Calculated properties

CdMgO₄Sn₂, 2D sheet by HSE06 (remark: doubtful: it includes the strain energy of another functional's geometry) → alloy formation energy referenced to the corresponding SnCdO₂ and SnMgO₂ sheets -0.296 meV per atom